formula; case; method; remark; result
elementary step RhF₆* → RhF₅* + F* on F-covered Rh(111) with 9.9 preadsorbed F atoms per nm²; cell cross-section 1.01 nm^2; r2SCAN+rVV10//rev-vdW-DF2; "the same calculation in rev-vdW-DF2 missed its lab check on clean surfaces' barriers; the energy of spin polarization is rev-vdW-DF2's; the slab's lower magnetic state isn't used; may be off by tenths of an eV, from the treatment of spin"; activation barrier relative to the adsorbed reactant 1.15 eV
MoO₂Br₂* dissociation to MoOBr₂* + O* on Si/Mo(321) with 5.4 Si atoms/nm²; cell cross-section 1.11 nm^2; optB88-vdW//rev-vdW-DF2; "the same calculation in rev-vdW-DF2 missed its lab check on clean surfaces' barriers; it may split as it lands"; activation barrier relative to the adsorbed reactant 0.34 eV
nitrogen loss from adsorbed HfNI (HfNI* → HfI* + N*) on the Hf/N-terminated HfN(100) slab; -; optB88-vdW//rev-vdW-DF2; the same calculation in rev-vdW-DF2 missed its lab check; activation barrier relative to the adsorbed reactant 3.45 eV
bond-breaking step CH₃CH₂OH* → CH₃CH₂O* + hydrogen adatom on iridium (111) with a preadsorbed PF₃ density of 2.9 nm⁻²; cell cross-section 1.03 nm^2; RPBE//rev-vdW-DF2; -; "activation barrier relative to the adsorbed reactant 0.90 eV; transition-state energy relative to the separately adsorbed products 0.42 eV; transition-state destabilization relative to the clean surface, both energies referenced to the gas (positive = less stable) 0.09 eV"